{"formula": "ZnFe3", "sg": "Fm-3m", "xc": "DFT (r2SCAN)", "formation energy from the elements [eV/atom]": 0.04}
{"formula": "MoWO4", "sg": "Cmmm", "xc": "r2SCAN+U", "formation energy from the elements [eV/atom]": -2.11}
{"formula": "YOI", "sg": "P4/nmm", "xc": "r2SCAN+rVV10", "formation energy from the elements [eV/atom]": -3.05}
{"formula": "NbTaC2", "sg": "P63/mmc", "xc": "DFT (r2SCAN)", "formation energy from the elements [eV/atom]": -0.67}
{"formula": "AgCuZnAlS4", "sg": "I-4", "xc": "r2SCAN+rVV10", "formation energy from the elements [eV/atom]": -0.71}
{"formula": "InGeTaO6", "sg": "P312", "xc": "DFT (r2SCAN)", "formation energy from the elements [eV/atom]": -2.28}
{"formula": "Zn4Ca2SrON4", "sg": "R3m", "xc": "DFT (r2SCAN)", "formation energy from the elements [eV/atom]": -0.94}
{"formula": "Co2Si3Te3", "sg": "R-3", "xc": "DFT (r2SCAN)", "formation energy from the elements [eV/atom]": -0.12}